the study of a defect (r2SCAN+rVV10, against HSE06's band edges) predicts that a Na interstitial in BeGeSb2 [#122] has a mid-gap defect formation energy in the most favourable chemical-potential limit of 1.25 eV and a formation energy of the interstitial with the Fermi level at midgap, referenced to the pure element of 0.38 eV.